Computed values

ordered GeTe₀.₅Se₀.₅ (Pmc2₁, No. 26), two-dimensional (2D) nanosheet, 1 layer by rev-vdW-DF2 → CBM depth below vacuum 3.68 eV
Mg₂OsH₆ (Fm3̄m, No. 225), (111)-oriented surface, 15.3 Å film by HSE06@PBE → CBM depth below vacuum 1.42 eV
Ba₂PCl (R3̄m, No. 166), (112̄0)-oriented surface, 4.6 Å film by DFT-LDA → CBM depth below vacuum 1.92 eV
TaNbAsP (Imm2, No. 44), (010)-oriented surface, 3.4 Å film by PW91 → CBM depth below vacuum 4.77 eV
InAlPSb (R3m), (11-20) surface, 4.3 Å film by DFT (PBEsol) → CBM depth below vacuum 3.75 eV
ordered ZnSe₀.₅Te₀.₅ (P3m1, No. 156), (112̄0)-oriented surface, 6.2 Å film by HSE06 hybrid DFT → CBM depth below vacuum 3.15 eV
Zn₂Ti₃O₈ (R3̄m, No. 166), (0001)-oriented surface, 9.4 Å film by DFT-LDA → CBM depth below vacuum 4.72 eV
Li2GaAlO4 (C2/m), (010) surface, 7.1 Å film by HSE06@PBE → CBM depth below vacuum 2.77 eV